compound & space group & system & theory & remark & result \\
\hline
NpPd3 & Pm-3m & (111) surface, ending in NpPd3 over NpPd3 & r²SCAN & - & moment within spheres of topmost atoms (Np) 3.68 μB \\
tetragonal RuIrPdPt & P4mm, no. 99 & (001) facet, top layer Pd, then Ir & r²SCAN & - & work function 4.83 eV \\
hexagonal La$_2$O$_3$ & P$\bar{3}$m1, no. 164 & Si substitutional on La neighboring a Zr substitutional on La & HSE & the host may rearrange around Si_La–Zr_La(+3) & net spin moment (charge +3) 1 μB \\
SrCaP2 & P-62m & N on P's site, site 4h at 1/3 2/3 0.31, in the growth that favours it most & r2SCAN+rVV10 with HSE06 band edges & further charges may be stable & formation energy with Fermi level in mid gap 2.06 eV \\
monoclinic BaCu(SeO$_3$)$_2$ & C2/c, no. 15 & (201) facet, top layer half a layer of Ba, then SeO & r²SCAN & - & mean surface energy 0.31 J/m²; filled surface states above valence top 0.28 eV; mean tensile surface stress averaged over directions -0.1 N/m \\
monoclinic Cu$_2$CdGeTeS$_3$ & Cm, no. 8 & N substitutional on S, Wyckoff site 2a, x = 0.88, y = 0, z = 0.73 & r2SCAN with HSE06 band edges & - & unpaired electrons (charge 0) 1; unpaired electrons (charge -1) 0.00 \\
2H-WSe$_2$ & - & Sn substitutional on Se, in the growth limit that most favours this defect & r2SCAN+rVV10 with HSE06 band edges & - & formation energy with Fermi level in mid gap 2.29 eV \\
orthorhombic BaCaV$_2$O$_7$ & Pnma, no. 62 & (100) facet, top layer O, then Ba & r²SCAN & - & surface energy 0.64 J/m² \\
monoclinic Fe$_2$InO$_4$ & P2/c, no. 13 & (001) facet, top layer half a layer of In, then O & r²SCAN & - & empty surface states below conduction bottom 0.11 eV; tensile surface stress averaged over directions 0.0 N/m \\
InScO$_3$ & Ia$\bar{3}$, no. 206 & randomly substituted solid solution & HSE & - & calculated band gap with spin-orbit coupling 4.25 eV \\
monoclinic BiGaTe & Cm, no. 8 & - & r2SCAN+rVV10 & - & volume 31.0 Å³ per atom \\
Cu(O2)F3 & P2/m & (001) surface, ending in F over CuF, from the bulk band edges & HSE & - & ionization energy 8.75 eV \\
m-HfO$_2$ & - & F substitutional on O neighboring a Nb substitutional on Hf & HSE & some electrons of F_O–Nb_Hf(-3) may be the host's own; shallow levels aren't counted & lowest stable charge -3 e \\
tetragonal BaSm$_2$PtO$_5$ & P4/mbm, no. 127 & (100) facet, top layer Sm, then 2 O, from the bulk band edges & HSE & The ionisation energy lies outside the usual range, so it may be wrong; 4f levels left out & electron affinity -1.86 eV \\
alpha-Si$_3$N$_4$ & - & N interstitial & r2SCAN with HSE06 band edges & - & transition level above valence band (+1/-1) 2.38 eV; transition level below conduction band (+1/-1) 3.75 eV; transition level above valence band (-1/-3) 3.82 eV; transition level below conduction band (-1/-3) 2.31 eV \\
h-BN & P6$_3$/mmc, no. 194 & antisite N on the B sublattice & HSE & further charges may be stable & zero phonon line (electron capture at charge +1) 3.61 eV; relaxation energy (electron capture at charge +1) 0.83 eV; mean phonon energy (electron capture at charge +1) 96 meV; lower bound on the Huang Rhys factor (electron capture at charge +1) 8.6; classical barrier to nonradiative capture (electron capture at charge +1) 2.35 eV; emission peak if radiative (electron capture at charge +1) 2.78 eV \\
monoclinic SrCa(O$_2$)$_2$ & C2, no. 5 & (100) facet, top layer O, then half a layer of O and SrCa & r²SCAN & - & surface energy 1.36 J/m² \\
monoclinic As2Se3 & P21/c & F on Se's site, site 4e at 0.13 0.62 0.6 & DD-RSH-CAM & - & zero phonon line (hole capture at charge 0) 1.13 eV; relaxation energy (hole capture at charge 0) 0.58 eV; mean phonon energy (hole capture at charge 0) 16 meV; lower bound on the Huang Rhys factor (hole capture at charge 0) 36.5; classical barrier to nonradiative capture (hole capture at charge 0) 0.13 eV; emission peak if radiative (hole capture at charge 0) 0.55 eV \\
CoCu3Al4 & P4/mmm & (001) surface, ending in half a plane of Cu over Al, Cu, Al and Co & r²SCAN & - & work function 4.45 eV \\
CaV2O6·4H2O & P-1 & (001) surface, ending in H over H and O, from the bulk band edges & HSE & - & ionization energy 9.46 eV \\
AlB2-type TaB$_2$ & - & neutral Ta monovacancy, Ta-rich limit & r²SCAN & - & unrelaxed formation energy 0.33 eV; change of net moment 0.0 μB \\
monoclinic TiO & C2/m & O and Ti on each other's sites, charge: 0 & r2SCAN+U & ends as another defect, in which an exchanged atom lies far from the site that it was given & energy to exchange two nearby atoms 2.06 eV \\
monoclinic MgZn$_2$Te$_3$ & Cc, no. 9 & Zn monovacancy, Wyckoff site 4a, x = 0.0, y = 0.25, z = 0.5 & HSE & - & transition level above valence band (-1/-2) 0.77 eV; transition level below conduction band (-1/-2) 1.82 eV \\
LaCuTeSe & P21/c & (112) surface, ending in La2CuTeSe over Se, from the bulk band edges & HSE & - & ionization energy 4.60 eV \\
orthorhombic La$_4$FeSb$_2$S$_{10}$ & Pbcm, no. 57 & neutral Sb monovacancy, 4d site (0.04, 0.96, 0.25), under Sb-rich conditions & r²SCAN & - & formation energy 0.54 eV \\
tetragonal Ti$_6$CN$_2$ & P4$_2$/mnm, no. 136 & (110) facet, top layer 3 Ti, then Ti$_6$C$_2$N$_4$ & r²SCAN & - & surface energy 2.66 J/m² \\
ordered ferroelectric HfZrO$_4$ & - & interstitial He diffusion, q = 0 & HSE & - & migration barrier (within the (0 1 0) plane) 1.40 eV \\
α-quartz SiO2 & P3221 & C on Si's site next to Hf on Si's site & PBE0 & C_Si–Hf_Si can rearrange into a lower defect & transition level above valence band (+1/0) 1.44 eV \\
hexagonal BaAuP & P6$_3$/mmc, no. 194 & - & r2SCAN+rVV10 & - & states at Fermi level with spin-orbit coupling 0.08 per eV per atom \\
MgCd3Te4 & Amm2 & Cd on Mg's site, in the growth that favours it most & r2SCAN+rVV10 with HSE06 band edges & - & formation energy with Fermi level at valence band top (charge 0) -0.01 eV \\
CdZnTe2 & Cm & Te on Zn's site, site 2a at 0.75 0 0.42 & DD-RSH-CAM & - & transition level above valence band (+2/+1) 0.21 eV; transition level below conduction band (+2/+1) 2.08 eV; transition level above valence band (+1/0) 0.59 eV; transition level below conduction band (+1/0) 1.69 eV; transition level above valence band (0/-1) 1.26 eV; transition level below conduction band (0/-1) 1.03 eV \\
monoclinic AuSn & P2$_1$/m, no. 11 & (110) facet, top layer AuSn, then AuSn & r²SCAN & - & tensile surface stress averaged over directions 1.8 N/m \\